First-principles data

compound	symmetry	case	method	average volume per atom [A^3/atom]
FePt2Ni	P4/mmm	-1.5% biaxial strain in the (001) plane	PBEsol	13.0